TaNb2AlCN3 [Pmm2, orthorhombic] was studied in PBE, where its mean density of states in a window of roughly ±0.4 eV centred on E_F equals 0.349 states/eV per atom.
VTaC2 [P4/mmm] was studied in PBE, where its mean density of states in a window of roughly ±0.4 eV centred on E_F equals 0.523 states/eV per atom.
Within PBE, Pt2S2SeTe [Pm, monoclinic] is found to have a mean density of states in a window of roughly ±0.4 eV centred on E_F of 0.238 states/eV per atom.
Within PBE, TiS2 [P-3m1, trigonal] is found to have a mean density of states in a window of roughly ±0.4 eV centred on E_F of 0.213 states/eV per atom.
A neutral vacant silicon site (Va(Si)) (next to 2 Ni, 2 Si and 5 Ti) in Ti3NiSi4 [Pm, monoclinic] (32 atoms/cell) was studied in LDA (remark: doubtful: the average over energy may be far from the value at the Fermi level itself, and can even change the other way), where its mean density of states in a window of roughly ±0.4 eV centred on E_F equals 0.577 states/eV per atom.
In substituting for Al (site 1 of 2) in Ni4GaAl3 [P4/mmm] (16.7% In) was studied in PBE, where its mean density of states in a window of roughly ±0.4 eV centred on E_F equals 0.442 states/eV per atom.
Within r2SCAN, Au substituting for Al in B2 ScAl [Pm-3m] (1 in 16) is found to have a mean density of states in a window of roughly ±0.4 eV centred on E_F of 0.512 states/eV per atom.
A neutral vacant silicon site (Va(Si)) (6-fold site) in Pt2Si3 [P63/mmc, hexagonal] (30 atoms/cell) was studied in r²SCAN+rVV10, where its mean density of states in a window of roughly ±0.4 eV centred on E_F equals 0.286 states/eV per atom.